Calculated properties

When hexagonal Hf2N2Se (P6_3/mmc) is calculated with HSE06 with spin–orbit coupling, the undoped carriers of each sign (600 K) is 5.3e+13 per cm³.